formula; case; functional; remark; log10 of the equilibrium fractional coverage of the molecular (non-dissociated) precursor state at 250 °C, ignoring its reactions
amorphous SiO2 with 4.1 OH/nm²; TiBr4 adsorbed, 1.45 nm² supercell, gas pressure 10 Pa; transition-state theory on r2SCAN+rVV10; "not checked against measurements; one patch of a glass that a learned potential made; the reference surface relaxed to a lower form; the slab has a lower form"; -7.0